compound & symmetry & method & wavenumber of the most intense infrared band [cm^-1] & infrared intensity I$_{IR}$ of the strongest IR-active phonon [km/mol] & total infrared absorption intensity [km/mol] & highest polar LO phonon frequency [cm^-1] \\
\hline
triclinic Gd$_{2}$NBr$_{3}$ & P$\bar{1}$ & r2SCAN+rVV10 and HSE06 & 406 & 1165 & 3193 & 601 \\
monoclinic Cd$_{2}$Ge$_{2}$As$_{3}$P & C2 & r2SCAN+rVV10 and r2SCAN & 361 & 304 & 1608 & 369 \\
trigonal KLiSO$_{4}$ & - & r²SCAN & 1115 & 1416 & 3395 & 1202 \\
fluorite-type RaF$_{2}$ & - & r²SCAN & 170 & 615 & 615 & 313 \\
tetragonal KNaEuNbO$_{5}$ & P4/nmm & r2SCAN and HSE06 & 348 & 1740 & 6056 & 849 \\
BaAg2GeSe3S & P1 & r2SCAN+rVV10 and r2SCAN & 373 & 313 & 1369 & 389 \\
monoclinic Sr$_{3}$CrTi$_{2}$O$_{9}$ & C2/m & r2SCAN+U and HSE06 & 63 & 8311 & 31212 & 838 \\
triclinic K$_{3}$Ge(OH)S$_{3}$·H$_{2}$O & P$\bar{1}$ & r²SCAN & 3234 & 2690 & 8532 & 3372 \\
tetragonal Ga$_{2}$SbP & I$\bar{4}$2d & r²SCAN & 355 & 331 & 994 & 368 \\
rutile TiO$_{2}$ & - & r²SCAN & 87 & 3825 & 7469 & 793 \\
hexagonal Ba$_{3}$Ir(CN)$_{3}$ & P6$_{3}$/m & r²SCAN & 1717 & 7929 & 10838 & 1763 \\
La3CuSiSe7 & P63 & r2SCAN+rVV10 and r2SCAN & 171 & 948 & 3306 & 448 \\
rhombohedral CuMgF$_{6}$ & R$\bar{3}$ & r2SCAN and HSE06 & 581 & 616 & 2000 & 643 \\
double perovskite Ba$_{2}$InNbO$_{6}$ & - & r²SCAN & 560 & 4287 & 11663 & 712 \\
rhombohedral HgCd$_{2}$O$_{3}$ & R$\bar{3}$m & r²SCAN & 296 & 862 & 3074 & 714 \\
cubic Ge(SeO$_{3}$)$_{2}$ & Pa$\bar{3}$ & r²SCAN & 721 & 2325 & 6148 & 857 \\